amorphous InGaZnO4 of low density (5.24 g/cm³), O atom (neighbours In at 2.01 Å (which has 4 O), In at 2.11 Å (4 O), In at 2.14 Å (6 O); 2.23 Å from the defect) at an O vacancy (charge +1; the missing O was bonded to 2 In and 1 Zn; nearest metals Zn at 1.9 Å, In at 2.3 Å, In at 2.5 Å, Ga at 3.1 Å and Ga at 3.8 Å) by HSE06 on r2SCAN geometries (remark: a learned potential made the glass; this form is never the stable one in HSE06) → net s spin on the atom (in its PAW sphere) 0.008 electrons, net p spin on the atom (in its PAW sphere) 0.025 electrons